Computed values

compound & symmetry & method & result \\
\hline
AgAu$_4$In & No. 12 & r2SCAN & 5p orbital population per In atom (occupied states) 2.5; band center ε_5p − E$_F$ of occupied In states -4.14 eV \\
Sb$_3$Te & No. 25 & r2SCAN+rVV10 & 5p orbital population per Te atom (occupied states) 4.1; band center ε_5p − E$_F$ of occupied Te states -3.65 eV \\